First-principles data

When GaAlP2 (P3m1) is calculated with DFT-PBE, the frequency of the lowest Γ-point optical mode (negative values denote imaginary frequencies) is 90.04 cm⁻¹, the average electronic part of the relative permittivity is 9.303 and the n∞ (orientational average) is 3.050.